DFT results

Ti atom inserted into amorphous Al3O3N, total cell charge +1, mean over cells of the lowest-energy site | DFT-r2SCAN (remark: this method missed its lab check; a learned potential made the glass; charge or spin leaves the guest in some cells) | nearest-neighbour distance from Ti 2.08 Å
W (space group Im-3m), Ti on W's site at the ⟨100⟩ edge dislocation, Burgers vector ⟨100⟩, line along ⟨011⟩, glide plane (011), one defect per 8.9 Å of line | DFT-PBEsol | shortest interatomic distance to Ti in the bulk crystal 2.73 Å | net charge on the titanium atom from Löwdin population analysis, in the bulk 0.30 e